HSE03 gives an isolated sheet of ordered NbSe<sub>1.5</sub>S<sub>0.5</sub> (remark: doubtful: this k-mesh is coarse for a metal) a work function of 5.8 eV.

LDA predicts that ordered Al<sub>0.5</sub>Ga<sub>0.5</sub>Sb [P3m1, no. 156] (remark: doubtful: the gap is so narrow that the bands may be inverted) has a hole mass (harmonic mean over directions) of 0.090 m_e.